## unimolecular decomposition of SiHFBr(g) to SiHBr(g) and F(g)
ωB97M-V//ωB97X-D3(BJ) results
remark: not checked against measurements
bond dissociation energy at 0 K: 4.95 eV

## gas-phase MoCl5(OH) fragmentation yielding MoCl5 and OH
B2GP-PLYP-D3(BJ)//ωB97X-D3(BJ) results
remark: not checked against measurements
bond dissociation energy at 0 K: 2.18 eV

## gas-phase dissociation HfCl(NMe2)3 → Hf(NMe2)3 + Cl
ωB97M-V//ωB97X-D3(BJ) results
remark: not checked against measurements
bond dissociation energy at 0 K: 5.74 eV

## reaction Nb(OH)(g) → Nb(g) + OH(g)
ωB97M-V//ωB97X-D3(BJ) results
remark: not checked against measurements
bond dissociation energy at 0 K: 4.70 eV

## gas-phase dissociation Hf(NEtMe)3 → Hf(NEtMe)2 + NEtMe
ωB97M-V//ωB97X-D3(BJ) results
remark: not checked against measurements
bond dissociation energy at 0 K: 3.77 eV

## dissociation of gaseous ClO into O and Cl atoms
CCSD(T)//ωB97X-D3(BJ) results
remark: not checked against measurements
bond dissociation energy at 0 K: 2.61 eV

## gas-phase ScH2(NH2) fragmentation yielding ScH2 and NH2
B2GP-PLYP-D3(BJ)//ωB97X-D3(BJ) results
remark: not checked against measurements
bond dissociation energy at 0 K: 4.42 eV

## gas-phase GaCl2(PH3) fragmentation yielding GaCl2 and PH3
B2GP-PLYP-D3(BJ)//ωB97X-D3(BJ) results
remark: not checked against measurements
bond dissociation energy at 0 K: 0.50 eV

## unimolecular decomposition of SiH2(g) to SiH(g) and H(g)
CCSD(T)//ωB97X-D3(BJ) results
remark: not checked against measurements
bond dissociation energy at 0 K: 3.24 eV

## the gas-phase dissociation SnH3(tBu) → SnH2(tBu) + H
B2GP-PLYP-D3(BJ)//ωB97X-D3(BJ) results
remark: not checked against measurements
bond dissociation energy at 0 K: 3.12 eV

## reaction Ge(OH)(g) → Ge(g) + OH(g)
B2GP-PLYP-D3(BJ)//ωB97X-D3(BJ) results
remark: not checked against measurements; an atom's spin-orbit lowering may be too small
bond dissociation energy at 0 K: 4.23 eV

## unimolecular decomposition of TiH2Cl2(g) to TiH2Cl(g) and Cl(g)
r2SCAN-D4//ωB97X-D3(BJ) results
remark: not checked against measurements
bond dissociation energy at 0 K: 4.62 eV

## the gas-phase dissociation Htfac → CF3C(OH)CHCO + CH3, parent molecule: trifluoroacetylacetone (enol)
r2SCAN-D4//ωB97X-D3(BJ) results
remark: not checked against measurements
bond dissociation energy at 0 K: 3.61 eV

## unimolecular decomposition of SbO2F(g) to SbO2(g) and F(g)
r2SCAN-D4//ωB97X-D3(BJ) results
remark: not checked against measurements
bond dissociation energy at 0 K: 3.66 eV

## the gas-phase dissociation Hdmae → dmae + H, parent molecule: 2-dimethylaminoethanol, dmae: 2-dimethylaminoethoxyl radical
PBE0-D3(BJ)//ωB97X-D3(BJ) results
remark: not checked against measurements
bond dissociation energy at 0 K: 4.17 eV

## the gas-phase dissociation RuCp(CO) → Ru(CO) + Cp
CCSD(T)//ωB97X-D3(BJ) results
remark: not checked against measurements; some of this molecule's thresholds have a large triples correction
bond dissociation energy at 0 K: 3.83 eV

## unimolecular decomposition of Hf(CF3)Cl3(g) to Hf(CF3)Cl2(g) and Cl(g)
B2GP-PLYP-D3(BJ)//ωB97X-D3(BJ) results
remark: not checked against measurements
bond dissociation energy at 0 K: 5.44 eV

## gas-phase dissociation MgEt2 → MgEt + C2H5
ωB97M-V//ωB97X-D3(BJ) results
remark: not checked against measurements
bond dissociation energy at 0 K: 2.40 eV

## unimolecular decomposition of LuI3(g) to LuI2(g) and I(g)
CCSD(T)//ωB97X-D3(BJ) results
remark: not checked against measurements
bond dissociation energy at 0 K: 3.72 eV

## the gas-phase dissociation SiF4(NHMe2) → SiF4 + HNMe2
PBE0-D3(BJ)//ωB97X-D3(BJ) results
remark: not checked against measurements
bond dissociation energy at 0 K: 0.53 eV

## the gas-phase dissociation TiCp(NMe2)3 → Ti(NMe2)3 + Cp
PBE0-D3(BJ)//ωB97X-D3(BJ) results
remark: not checked against measurements
bond dissociation energy at 0 K: 3.27 eV

## unimolecular decomposition of NClBr2(g) to NClBr(g) and Br(g)
PBE0-D3(BJ)//ωB97X-D3(BJ) results
remark: not checked against measurements
bond dissociation energy at 0 K: 1.00 eV

## gas-phase dissociation GaH(NMe2)2 → Ga(NMe2)2 + H
B2GP-PLYP-D3(BJ)//ωB97X-D3(BJ) results
remark: not checked against measurements
bond dissociation energy at 0 K: 3.42 eV

## reaction Mn(O2CH)(g) → Mn(g) + O2CH(g)
B2GP-PLYP-D3(BJ)//ωB97X-D3(BJ) results
remark: not checked against measurements
bond dissociation energy at 0 K: 3.87 eV

## gas-phase dissociation B(CH2tBu)Cl2 → B(CH2tBu)Cl + Cl
B2GP-PLYP-D3(BJ)//ωB97X-D3(BJ) results
remark: not checked against measurements
bond dissociation energy at 0 K: 5.07 eV

## unimolecular decomposition of AlHBr(g) to AlH(g) and Br(g)
B2GP-PLYP-D3(BJ)//ωB97X-D3(BJ) results
remark: not checked against measurements
bond dissociation energy at 0 K: 3.00 eV

## unimolecular decomposition of PbI4(g) to PbI3(g) and I(g)
B2GP-PLYP-D3(BJ)//ωB97X-D3(BJ) results
remark: not checked against measurements
bond dissociation energy at 0 K: 1.59 eV

## unimolecular decomposition of SF5Cl(g) to SF5(g) and Cl(g)
CCSD(T)//ωB97X-D3(BJ) results
remark: not checked against measurements
bond dissociation energy at 0 K: 2.53 eV

## unimolecular decomposition of AsI2(g) to AsI(g) and I(g)
PBE0-D3(BJ)//ωB97X-D3(BJ) results
remark: not checked against measurements
bond dissociation energy at 0 K: 2.07 eV

## gas-phase dissociation Ta(O)H(OiPr)2 → Ta(O)H(OiPr) + OiPr
PBE0-D3(BJ)//ωB97X-D3(BJ) results
remark: not checked against measurements
bond dissociation energy at 0 K: 5.28 eV

## gas-phase dissociation Ta(OEt)5 → Ta(OEt)4 + OEt
B2GP-PLYP-D3(BJ)//ωB97X-D3(BJ) results
remark: not checked against measurements; a structure keeps a stray imaginary mode
bond dissociation energy at 0 K: 4.63 eV

## unimolecular decomposition of WO2Br2(g) to WO2Br(g) and Br(g)
CCSD(T)//ωB97X-D3(BJ) results
remark: not checked against measurements; some of this molecule's thresholds have a large triples correction
bond dissociation energy at 0 K: 3.93 eV